Calculated properties

With DD-RSH-CAM, we obtain for P on N's site in Si2CN4 (space group Aea2) (on the 8b site with 1 C neighbours at a mean 1.21 Å) (remark: this charge state isn't settled) a distance from the P atom to its nearest neighbour, C (charge -2) of 1.78 Å, a displacement of the P atom from the lattice site (charge -2) of 0.49 Å, a distance from the P atom to its nearest neighbour, C (charge -3) of 1.81 Å and a displacement of the P atom from the lattice site (charge -3) of 0.49 Å.